GAM run on In2Ga4PAs5 (space group No. 156), germanium replacing indium (next to 1 As and 3 P), 1 out of 8 (remark: doubtful) finished: substitutional energy = 0.73 eV
DFT-LDA run on Cr8Ru (space group No. 139), (1 1 0) face, 18.1 Å thick (remark: doubtful: it includes the strain energy of another functional's geometry) finished: surface energy = 4.02 J m-2
GGA-PBEsol run on Ni6InSn (space group No. 123), cobalt replacing nickel (next to 2 In, 8 Ni and 2 Sn), 1 out of 24 finished: DOS near EF (about ±0.4 eV) = 1.043 states/eV per atom, DOS spin polarization near EF = -24.36 %, total spin magnetic moment of the cell = 4.611 μB, highest spin moment of any atom = 1.317 μB
r²SCAN run on SrAgBi (space group No. 166), (11-20) face, 10.0 Å thick finished: computed Eg = 0.00 eV
HSE run on Fe6Al3InSi6 (space group P1) finished: crystallographic density Dx = 5.966 g/cc, nearest-neighbor distance averaged over all atoms = 2.283 Å, a = 4.546 Å, unit cell dimension b = 6.325 Å, unit-cell parameter c = 7.500 Å, average nearest-neighbor distance around Al (CN = 13) = 2.691 Å
MACE-MPA-0 (machine-learned potential) run on Ta3V (space group No. 225), (1 1 0) face, 6.8 Å thick finished: surface energy = 2.25 J m-2
rev-vdW-DF2 run on Mg4ScSe5 (space group No. 139), (1 0 0) face, 7.7 Å thick (remark: doubtful: it includes the strain energy of another functional's geometry) finished: surface energy = 0.86 J m-2
r²SCAN run on WMoGeSi3 (space group Cmcm) finished: a = 4.575 Å, unit cell dimension b = 7.898 Å, unit-cell parameter c = 9.163 Å, crystallographic density Dx = 8.761 g/cc, nearest-neighbor distance averaged over all atoms = 2.599 Å, shortest interatomic distance = 2.575 Å